First-principles data

## GaN, Fe-Sc pair (Fe_Ga–Sc_Ga), charge 0, spin 5/2, about C1 symmetry, nucleus: Ga with 4 N at 1.94 to 1.95 Å, 3.21 Å from the atom with the most spin
r2SCAN on HSE06 geometries results
remark: the isotropic part lacks core polarization; in a test radical the isotropic part was over 25% off the all-electron value
A_iso(⁶⁹Ga): 8.27 MHz
dipolar hyperfine coupling T(⁶⁹Ga) (A∥ = A_iso + 2T): 1.08 MHz

## β-Ga2O3 [C2/m, monoclinic], Bi on the Ga site, charge +1, spin 1/2, on the Ga site with 6 O at a mean 2.00 Å, about Cs symmetry, nucleus: Ga with 6 O at 1.93 to 2.09 Å, 5.52 Å from the atom with the most spin, mean of 2 alike
DD-PBE0 on HSE06 geometries results
remark: the isotropic part lacks core polarization
A_iso(⁶⁹Ga): 13.0 MHz
dipolar hyperfine coupling T(⁶⁹Ga) (A∥ = A_iso + 2T): 0.17 MHz